Si₂GeO₆ (#5) by HSE => mixing enthalpy with respect to P3221 SiO₂ and P3221 GeO₂ 8.179 meV atom⁻¹